{"compound": "ZrSeTe", "space_group": "P21/m, No. 11", "system": "2D form, 2 layers", "method": "r2SCAN+D3(BJ)", "electron affinity (EA) [eV]": 5.1}